Computed values

[PET-OMat-S (machine-learned potential)] RhCu2Al4 [Cmmm] (remark: without LO-TO splitting): top optical phonon = 367 cm-1
[EAM (force field)] monoclinic CoFe₃Ni₄ [C2/m] (remark: without LO-TO splitting): top optical phonon = 306 cm-1
[r²SCAN] Zr2NbMn2 [Immm] (remark: without LO-TO splitting): top optical phonon = 255 cm-1
[SOGGA] rhombohedral AgIO₂Sr₂ [R-3m] (remark: without LO-TO splitting): top optical phonon = 544 cm-1